{"compound": "CsSrScBr6", "space_group": "I-4, #82", "method": "G₀W₀@r2SCAN", "minimum direct gap from r²SCAN-based G₀W₀ [eV]": 6.05, "minimum direct gap minus fundamental gap from G0W0 on top of r2SCAN [eV]": 0.00}